Simulation summary

| compound | system | theory | remark | Hirshfeld spin population on the N,N'-dimethylacetamidinato ligand |
|---|---|---|---|---|
| gaseous SiF3(Me-amd)⁻ | doublet, anion of: (N,N'-dimethylacetamidinato)trifluorosilane | ωB97X-D3(BJ) | the ion is at best metastable | 0.94 |
| gaseous SnMe3(Me-amd)⁺ | doublet, cation of: (N,N'-dimethylacetamidinato)trimethyltin | ωB97X-D3(BJ) | - | 0.98 |